Q: What does SCAN give for cubic CsPbBr3 [Pm-3m] (+2% biaxial strain in the (111) plane)?
A: The energy difference ΔE with respect to the unstrained lattice is 1.941 meV per atom and the average in-plane normal stress (+ tensile, − compressive) is 0.412 GPa.

Task: estimate the PET-OMAD-S (machine-learned potential) result for As1 Ba4 Bi1 [Cmcm] ((100)-plane biaxial strain: +2.25%).
Answer: energy difference ΔE with respect to the unstrained lattice 7.437 meV per atom and average in-plane normal stress (+ tensile, − compressive) 1.270 GPa

Task: estimate the Tersoff (force field) result for C [Fd-3m] ((001)-plane biaxial strain: +1%).
Answer: energy difference ΔE with respect to the unstrained lattice 4.102 meV per atom and average in-plane normal stress (+ tensile, − compressive) 11.38 GPa

Task: estimate the MACE-MPA-0 (machine-learned potential) result for ordered Mg0.5Zn0.5WO4 [P2] ((001)-plane biaxial strain: +2%).
Answer: energy difference ΔE with respect to the unstrained lattice 5.819 meV per atom and average in-plane normal stress (+ tensile, − compressive) 3.741 GPa

Q: What does GGA-PBEsol give for ordered ScGa0.5Al0.5O3 [R3] (shear strain of +1.5% between the [0001] and [1-100] directions)?
A: The energy difference ΔE with respect to the unstrained lattice is 0.697 meV per atom and the shear stress σs is 1.436 GPa.

Task: estimate the r²SCAN result for Tl2TaNbO6 [P4/mmm] (+2% uniaxial strain along [110]) (remark: doubtful: it includes the strain energy of another functional's geometry).
Answer: energy difference ΔE with respect to the unstrained lattice 1.112 meV per atom

Q: What does MACE-MPA-0 (machine-learned potential) give for Ni10Zn3Si3 [Amm2] (-0.75% biaxial strain in the (010) plane)?
A: The energy difference ΔE with respect to the unstrained lattice is 0.492 meV per atom and the average in-plane normal stress (+ tensile, − compressive) is -0.927 GPa.

Task: estimate the PBE+D3(BJ) result for In3GaTeSe3 [P3m1] (-2.4% biaxial strain in the (0001) plane).
Answer: energy difference ΔE with respect to the unstrained lattice 9.157 meV per atom and average in-plane normal stress (+ tensile, − compressive) -2.031 GPa